DFT results

Crystal  Space group  System  Method  E_f(q = +1, EF = E_VBM) [eV]  E_f(q = 0, EF = E_VBM) [eV]
vanadia (V₂O₅)  Pnma  interstitial hydrogen atom, in equilibrium with the phases into which the crystal would decompose  r²SCAN+rVV10 with HSE06 band edges  -2.41  0.29